We ran HSE06 on Lu2PtN2 [I4/mmm] and found that its calculated band gap is 0.00 eV.
We ran r2SCAN on Mn5Ga2Al(112) [I4/mmm, #139] and found that its work function φ is 4.24 eV.